We ran ωB97M-V//ωB97X-D3(BJ) on the gas-phase dissociation B(O)Me → BMe + O (remark: not checked against measurements) and found that its BDE at 0 K is 9.23 eV. When H atom loss from gaseous HOCO to form CO2 (parent molecule: hydroxyformyl radical) is calculated with PBE0-D3(BJ)//ωB97X-D3(BJ) (remark: not checked against measurements), the BDE at 0 K is -0.01 eV. We ran PBE0-D3(BJ)//ωB97X-D3(BJ) on cleavage of the Sn(NH2)2–NH2 bond in gas-phase Sn(NH2)3 (remark: not checked against measurements) and found that its BDE at 0 K is 1.26 eV. We ran PBE0-D3(BJ)//ωB97X-D3(BJ) on the gas-phase dissociation PbCl2 → PbCl + Cl (remark: not checked against measurements) and found that its BDE at 0 K is 3.40 eV. When H atom loss from gaseous InH2I to form InHI is calculated with B2GP-PLYP-D3(BJ)//ωB97X-D3(BJ) (remark: not checked against measurements), the BDE at 0 K is 2.76 eV. We ran B2GP-PLYP-D3(BJ)//ωB97X-D3(BJ) on the gas-phase fragmentation of Sb(SH) into atomic antimony and SH (remark: not checked against measurements) and found that its BDE at 0 K is 2.34 eV. When the gas-phase dissociation MgCp(SH) → MgCp + SH is calculated with CCSD(T)//ωB97X-D3(BJ) (remark: not checked against measurements), the BDE at 0 K is 3.65 eV. When F atom loss from gaseous SiHF2 to form SiHF is calculated with CCSD(T)//ωB97X-D3(BJ) (remark: not checked against measurements), the BDE at 0 K is 5.19 eV. When Cl atom loss from gaseous TiCl3(OCH2CF3) to form TiCl2(OCH2CF3) is calculated with B2GP-PLYP-D3(BJ)//ωB97X-D3(BJ) (remark: not checked against measurements), the BDE at 0 K is 4.08 eV. When the gas-phase dissociation SiH3(vinyl) → SiH3 + C2H3 is calculated with CCSD(T)//ωB97X-D3(BJ) (remark: not checked against measurements), the BDE at 0 K is 4.07 eV. We ran CCSD(T)//ωB97X-D3(BJ) on H atom loss from gaseous CF3CH2CH3 to form CH3CHCF3 (parent molecule: 1,1,1-trifluoropropane) (remark: not checked against measurements) and found that its BDE at 0 K is 4.31 eV. When the gas-phase dissociation Ge(dmamp) → Ge + dmamp (dmamp: 1-dimethylamino-2-methyl-2-propoxo) is calculated with ωB97M-V//ωB97X-D3(BJ) (remark: not checked against measurements; an atom's spin-orbit lowering may be too small), the BDE at 0 K is 4.23 eV. We ran r²SCAN-D4//ωB97X-D3(BJ) on cleavage of the RuF3–NH2 bond in gas-phase RuF3(NH2) (remark: not checked against measurements; a ground state's spin is unsure) and found that its BDE at 0 K is 2.75 eV. When the gas-phase dissociation Ti(OEt) → Ti + OEt is calculated with CCSD(T)//ωB97X-D3(BJ) (remark: not checked against measurements; a ground state's spin is unsure; a structure keeps a stray imaginary mode), the BDE at 0 K is 3.90 eV. We ran r²SCAN-D4//ωB97X-D3(BJ) on the gas-phase dissociation Ni(CNMe) → Ni + CNMe (CNMe: methyl isocyanide) (remark: not checked against measurements; the double hybrid and the other functionals disagree; an electronic state is unsure) and found that its BDE at 0 K is 1.92 eV. We ran r²SCAN-D4//ωB97X-D3(BJ) on the gas-phase dissociation GaMe2(SiCl3) → GaMe(SiCl3) + CH3 (remark: not checked against measurements) and found that its BDE at 0 K is 2.92 eV. We ran r²SCAN-D4//ωB97X-D3(BJ) on the gas-phase dissociation In(iPr)3 → In(iPr)2 + iPr (remark: not checked against measurements) and found that its BDE at 0 K is 1.85 eV. When cleavage of the B(NH2)–NH2 bond in gas-phase B(NH2)2 is calculated with CCSD(T)//ωB97X-D3(BJ) (remark: not checked against measurements), the BDE at 0 K is 3.79 eV. When cleavage of the BCl–NH3 bond in gas-phase BCl(NH3) is calculated with r²SCAN-D4//ωB97X-D3(BJ) (remark: not checked against measurements), the BDE at 0 K is 0.35 eV. We ran r²SCAN-D4//ωB97X-D3(BJ) on the gas-phase dissociation PCl2(NHtBu) → PCl2 + NHtBu (remark: not checked against measurements) and found that its BDE at 0 K is 3.03 eV. When the gas-phase dissociation AlF3(NHMe2) → AlF2(NHMe2) + F is calculated with PBE0-D3(BJ)//ωB97X-D3(BJ) (remark: not checked against measurements), the BDE at 0 K is 6.90 eV. When Cl atom loss from gaseous TeO2Cl2 to form TeO2Cl is calculated with PBE0-D3(BJ)//ωB97X-D3(BJ) (remark: not checked against measurements), the BDE at 0 K is 2.20 eV. When cleavage of the BCl(OH)–OH bond in gas-phase BCl(OH)2 is calculated with PBE0-D3(BJ)//ωB97X-D3(BJ) (remark: not checked against measurements), the BDE at 0 K is 6.12 eV. We ran PBE0-D3(BJ)//ωB97X-D3(BJ) on the gas-phase dissociation SnEtCl2 → SnCl2 + C2H5 (remark: not checked against measurements) and found that its BDE at 0 K is 0.88 eV. We ran r²SCAN-D4//ωB97X-D3(BJ) on the gas-phase dissociation AlCl2(OSiMe3) → AlCl2 + OSiMe3 (remark: not checked against measurements) and found that its BDE at 0 K is 5.43 eV. When the gas-phase dissociation SnMe3(SiMe3) → SnMe3 + SiMe3 is calculated with r²SCAN-D4//ωB97X-D3(BJ) (remark: not checked against measurements), the BDE at 0 K is 2.70 eV. When the gas-phase dissociation SnMe3(NH2) → SnMe3 + NH2 is calculated with B2GP-PLYP-D3(BJ)//ωB97X-D3(BJ) (remark: not checked against measurements), the BDE at 0 K is 3.28 eV. When the gas-phase dissociation BH(OEt) → B(OEt) + H is calculated with B2GP-PLYP-D3(BJ)//ωB97X-D3(BJ) (remark: not checked against measurements), the BDE at 0 K is 2.40 eV. We ran ωB97M-V//ωB97X-D3(BJ) on Cl atom loss from gaseous TiCl4 to form TiCl3 (remark: not checked against measurements; unsure, as CCSD(T) disagrees) and found that its BDE at 0 K is 3.61 eV. When the gas-phase dissociation IrCp(N2) → Ir(N2) + Cp is calculated with PBE0-D3(BJ)//ωB97X-D3(BJ) (remark: not checked against measurements), the BDE at 0 K is 3.55 eV. When I atom loss from gaseous CoOI to form CoO is calculated with ωB97M-V//ωB97X-D3(BJ) (remark: not checked against measurements), the BDE at 0 K is 2.63 eV. When Ni(allyl)(g) → Ni(g) + allyl(g) is calculated with CCSD(T)//ωB97X-D3(BJ) (remark: not checked against measurements), the BDE at 0 K is 2.31 eV.